First-principles data

[harmonic transition-state theory on optB88-vdW//rev-vdW-DF2] BOH(ads) → OH(ads) + B(ads) on the Mo(110) surface (remark: the same calculation in rev-vdW-DF2 missed its lab check on barriers): log10 of the forward rate constant in s⁻¹ (200 °C) = -2.6, log10 of the forward rate constant in s⁻¹ (300 °C) = 0.0, log10 of the forward rate constant in s⁻¹ (400 °C) = 1.7, log10 of the backward rate constant in s⁻¹ (300 °C, per site at unit coverages) = 1.5
[harmonic transition-state theory on rev-vdW-DF2] the reaction RuCp(CO)* → Ru(CO)* + (Cp)* on Ru(0001) (remark: this method missed its lab check on barriers; close to its periodic image, so may depend on the cell's size; DFT didn't follow the whole path): log10 of the forward rate constant in s⁻¹ (200 °C) = 5.8, log10 of the forward rate constant in s⁻¹ (300 °C) = 6.9, log10 of the forward rate constant in s⁻¹ (400 °C) = 7.8, log10 of the backward rate constant in s⁻¹ (300 °C, per site at unit coverages) = 7.4